crystal	system	method	remark	result
amorphous In-Ga-Zn oxide (In:Ga:Zn = 3:1:1)	O atom (bonded to 2 In, 1 Ga and 1 Zn; 3.92 Å from the defect) at interstitial H (charge -1; as H on metal; nearest metals In at 1.9 Å, In at 2.1 Å, In at 2.9 Å, In at 3.2 Å and In at 3.7 Å)	LAK on r²SCAN geometries	such values missed their lab check; a learned potential made the glass; usually not the lowest form at this charge; includes a lasting rearrangement of the glass	C_Q (e²qQ/h) of ¹⁷O 2.89 MHz
amorphous indium-gallium oxide (1:2 In:Ga)	O atom (bonded to 2 In and 1 Ga; 3.27 Å from the defect) at interstitial H (charge -1; as H on metal; nearest metals In at 1.8 Å, Ga at 1.9 Å, Ga at 3.2 Å, In at 3.3 Å and Ga at 3.7 Å)	DFT (r2SCAN)	such values missed their lab check; a learned potential made the glass; usually not the lowest form at this charge	C_Q (e²qQ/h) of ¹⁷O 5.09 MHz; electric field gradient asymmetry parameter 0.22
amorphous In2O3	O atom (bonded to 4 In at 2.09 to 2.36 Å), defect-free, quenched sample 1	HSE06 on r²SCAN geometries	such values missed their lab check; a learned potential made the glass	C_Q (e²qQ/h) of ¹⁷O -2.15 MHz
non-crystalline In–Ga–Zn oxide with [In]:[Ga]:[Zn] = 4:2:3	O atom (bonded to 4 Zn at 1.91 to 2.15 Å), defect-free, quenched sample 5	DFT (r2SCAN)	such values missed their lab check; a learned potential made the glass; the sign means little, as η is near 1	C_Q (e²qQ/h) of ¹⁷O 2.42 MHz; electric field gradient asymmetry parameter 0.94
non-crystalline In–Ga–Zn oxide with [In]:[Ga]:[Zn] = 3:1:2	O atom (bonded to 3 In and 1 Zn; 3.03 Å from the defect) at an O vacancy holding one H (charge +1; as H on metal; the missing O was bonded to 2 In and 1 Ga; nearest metals In at 2.0 Å, In at 2.4 Å, Ga at 2.4 Å, Ga at 3.2 Å and Zn at 3.5 Å)	LAK on r²SCAN geometries	such values missed their lab check; a learned potential made the glass	C_Q (e²qQ/h) of ¹⁷O -2.51 MHz
amorphous In-Ga-Zn oxide (In:Ga:Zn = 2:1:2)	O atom (bonded to 1 In, 1 Ga and 1 Zn; to 2 In, 1 Ga and 1 Zn without the defect; 2.78 Å from the defect) at an O vacancy (charge +2; the missing O was bonded to 1 In and 3 Zn; nearest metals Zn at 1.8 Å, Zn at 2.7 Å, In at 3.1 Å, Zn at 3.5 Å and Ga at 3.6 Å)	DFT (r2SCAN)	such values missed their lab check; a learned potential made the glass; includes a lasting rearrangement of the glass	C_Q (e²qQ/h) of ¹⁷O 2.29 MHz; electric field gradient asymmetry parameter 0.74
amorphous indium-gallium oxide (1:1 In:Ga)	O atom (bonded to 1 In and 2 Ga; 3.91 Å from the defect) at interstitial H (charge -1; as a hydroxyl; nearest metals Ga at 2.4 Å, In at 2.6 Å, Ga at 2.9 Å, Ga at 3.0 Å and Ga at 3.1 Å)	HSE06 on r²SCAN geometries	such values missed their lab check; a learned potential made the glass; metals trap two of the electrons, and in HSE06 such forms are almost never as stable as charge +1; includes a lasting rearrangement of the glass	C_Q (e²qQ/h) of ¹⁷O 5.74 MHz
InGaZnO₄ (amorphous)	O atom (bonded to 1 In and 2 Ga; 3.58 Å from the defect) at an O vacancy (charge +2; the missing O was bonded to 1 In, 1 Ga and 2 Zn; nearest metals Ga at 2.0 Å, Zn at 2.1 Å, Zn at 2.2 Å, In at 2.4 Å and Ga at 3.5 Å)	DFT (r2SCAN)	such values missed their lab check; a learned potential made the glass	C_Q (e²qQ/h) of ¹⁷O 5.07 MHz; electric field gradient asymmetry parameter 0.39